1. MoN<sub>3</sub>W<sub>2</sub> in Amm2, -1% biaxial strain in the (001) plane: PBEsol V/N 9.9 A^3/atom